Calculated properties

| Crystal | Case | Theory | Remark | Result |
|---|---|---|---|---|
| atomic N adsorbed on Ni(111) | - | rev-vdW-DF2 | - | net charge of the adsorbed species by Bader analysis -0.77 e; adsorption-induced work function change at a coverage of one adsorbate per 0.85 nm² 0.15 eV; highest harmonic vibrational frequency of the adsorbate 551 cm⁻¹ |
| Zr(NMe2)4 adsorbed on Si(111), with one H on each top Si atom | undissociated, 0.87 molecules/nm² | r2SCAN+rVV10 | - | net charge of the adsorbed species by Bader partitioning 0.00 e; adsorption-induced vacuum level shift -0.18 eV |
| CCCHCHO* on Cu(111) | - | rev-vdW-DF2 | - | net charge of the adsorbed species by Bader analysis -1.00 e; adsorption-induced work function change at a coverage of one adsorbate per 0.9 nm² -0.57 eV; highest harmonic vibrational frequency of the adsorbate 3075 cm⁻¹ |
| Ir(CH2CHCH2)(CH2CHCH)* on Ir(111) | - | rev-vdW-DF2 | - | net charge of the adsorbed species by Bader analysis -0.08 e; adsorption-induced work function change at a coverage of one adsorbate per 1.03 nm² -1.27 eV; highest harmonic vibrational frequency of the adsorbate 3097 cm⁻¹ |
| MoH(EtCp) adsorbed on Mo(110) | - | rev-vdW-DF2 | - | net charge of the adsorbed species by Bader analysis -1.52 e; adsorption-induced work function change at a coverage of one adsorbate per 1.12 nm² -0.99 eV; highest harmonic vibrational frequency of the adsorbate 3022 cm⁻¹ |
| HfCp2Cl2 adsorbed on bare W(110) | undissociated, 0.88 molecules/nm² | r2SCAN+rVV10 | at best metastable, as a reacted form is lower in r2SCAN+rVV10 | net charge of the adsorbed species by Bader partitioning -0.46 e; work function change upon adsorption -1.86 eV |
| CHCHCHC* on Ru(10-11) | - | rev-vdW-DF2 | - | net charge of the adsorbed species by Bader analysis -1.00 e; adsorption-induced work function change at a coverage of one adsorbate per 0.93 nm² -0.53 eV; highest harmonic vibrational frequency of the adsorbate 3039 cm⁻¹ |
| NH3 adsorbate on Ge(111) with a complete Ge–Cl termination layer | undissociated, 0.80 molecules/nm² | r2SCAN+rVV10 | - | net charge of the adsorbed species by Bader partitioning 0.01 e; adsorption-induced vacuum level shift -0.03 eV |